Compound; Symmetry; System; Method; E − E(P-43m ordering) [meV atom⁻¹]
Sn3SiC4; P-43m, cubic; P-42m order; MACE-MPA-0 (machine-learned potential); -0.001